First-principles data

KZnLuH6 [P3m1] by PBEsol -> direction-averaged hole mass mh (harmonic mean) 0.371 m0